First-principles data

r²SCAN predicts that Gd3(BO3)2F3 (C2/c) has a mass density of 6.63 g/cm³, a formation energy with respect to competing phases of 16 meV atom⁻¹ and a cohesion energy of 6.76 eV atom⁻¹. As measured, Gd3(BO3)2F3 (C2/c) has a density of 6.628 g/cm³ (single crystal, 293 K, X-ray density, single-crystal X-ray diffraction).